Calculated properties

Q: What does DFT-r2SCAN give for AuRuTa<sub>2</sub> (space group P4/mmm, no. 123)?
A: The volume is 16.3 Å³ per atom.

Q: What does DFT-r2SCAN give for InBe<sub>2</sub>Si<sub>2</sub>N<sub>5</sub> (space group P2<sub>1</sub>, no. 4)?
A: The volume is 9.5 Å³ per atom.

Task: estimate the DFT-r2SCAN result for CaBa<sub>4</sub>Ge (space group P4/nmm, no. 129).
Answer: volume 49.3 Å³ per atom

Q: What does r²SCAN+rVV10 give for Co<sub>3</sub>AsP (space group P4/nmm, no. 129)?
A: The volume is 13.5 Å³ per atom.

Task: estimate the DFT-r2SCAN result for Bi<sub>3</sub>Mg<sub>5</sub>Ca (space group Amm2, no. 38).
Answer: volume 27.1 Å³ per atom

Q: What does DFT-r2SCAN give for BiAu<sub>7</sub>Cr (space group P2/m, no. 10)?
A: The volume is 19.1 Å³ per atom.

Q: What does r²SCAN+rVV10 give for Mn<sub>3</sub>CdS<sub>4</sub> (space group P3m1, no. 156)?
A: The volume is 22.1 Å³ per atom.

Q: What does DFT-r2SCAN give for AuCuGe (space group Pnma, no. 62)?
A: The volume is 15.9 Å³ per atom.

Q: What does r²SCAN+rVV10 give for RuSi<sub>2</sub>O<sub>7</sub> (space group P2<sub>1</sub>/c, no. 14)?
A: The volume is 13.8 Å³ per atom.

Task: estimate the r²SCAN+rVV10 result for PmP2O6Br (space group P21).
Answer: volume 15.4 Å³ per atom

Q: What does r²SCAN+rVV10 give for Hg<sub>2</sub>Cu<sub>2</sub>SiSe<sub>5</sub> (space group P-4, no. 81)?
A: The volume is 23.4 Å³ per atom.

Task: estimate the r²SCAN+U+rVV10 result for MnCdGeO<sub>4</sub> (space group Pnma, no. 62).
Answer: volume 12.3 Å³ per atom

Q: What does r²SCAN+rVV10 give for KTcAs (space group P4/nmm)?
A: The volume is 23.2 Å³ per atom.

Q: What does DFT-r2SCAN give for Mn<sub>4</sub>MgGe<sub>3</sub> (space group Pnma, no. 62)?
A: The volume is 16.0 Å³ per atom.

Task: estimate the DFT-r2SCAN result for TiInN<sub>2</sub> (space group R3m, no. 160).
Answer: volume 13.6 Å³ per atom

Task: estimate the DFT-r2SCAN result for B5O3N3 (space group Pmmn).
Answer: volume 9.6 Å³ per atom

Q: What does DFT-r2SCAN give for NiMnSc (space group Imma, no. 74)?
A: The volume is 15.0 Å³ per atom.

Q: What does r²SCAN+U give for VPdF<sub>5</sub> (space group P4<sub>2</sub>/mnm, no. 136)?
A: The volume is 13.3 Å³ per atom.

Task: estimate the DFT-HSE06 result for Ba3Re2O9 (space group R-3m).
Answer: volume 14.1 Å³ per atom

Task: estimate the DFT-r2SCAN result for Be<sub>2</sub>ZnN<sub>2</sub> (space group R3m, no. 160).
Answer: volume 8.2 Å³ per atom

Task: estimate the DFT-r2SCAN result for CrPa<sub>2</sub>Si<sub>2</sub> (space group Immm, no. 71).
Answer: volume 19.3 Å³ per atom

Q: What does DFT-r2SCAN give for Ru<sub>2</sub>SrO<sub>4</sub> (space group I4<sub>1</sub>/amd, no. 141)?
A: The volume is 14.4 Å³ per atom.

Q: What does DFT-HSE06 give for ReTaBaNaO<sub>6</sub> (space group F-43m, no. 216)?
A: The volume is 12.7 Å³ per atom.

Q: What does DFT-r2SCAN give for W<sub>2</sub>SrO<sub>7</sub> (space group Cmc2<sub>1</sub>, no. 36)?
A: The volume is 13.6 Å³ per atom.

Q: What does DFT-r2SCAN give for AgNaSiF<sub>6</sub> (space group P2<sub>1</sub>2<sub>1</sub>2<sub>1</sub>, no. 19)?
A: The volume is 13.5 Å³ per atom.

Task: estimate the r²SCAN+rVV10 result for CoZnAg<sub>2</sub>S<sub>3</sub> (space group P6<sub>3</sub>/mmc, no. 194).
Answer: volume 17.0 Å³ per atom

Task: estimate the DFT-r2SCAN result for YMo4N5 (space group P2/c).
Answer: volume 12.2 Å³ per atom

Q: What does DFT-r2SCAN give for Pd<sub>2</sub>CoZr (space group Pm, no. 6)?
A: The volume is 15.4 Å³ per atom.

Q: What does DFT-r2SCAN give for In<sub>2</sub>TiC (space group Pmmn, no. 59)?
A: The volume is 18.2 Å³ per atom.

Task: estimate the DFT-r2SCAN result for Pt<sub>2</sub>TaB (space group Pnma, no. 62).
Answer: volume 13.6 Å³ per atom

Q: What does DFT-r2SCAN give for Nb12Mn3Ru (space group Pm-3m)?
A: The volume is 16.7 Å³ per atom.

Task: estimate the DFT-r2SCAN result for IrNiMoSi<sub>2</sub> (space group P-1, no. 2).
Answer: volume 13.3 Å³ per atom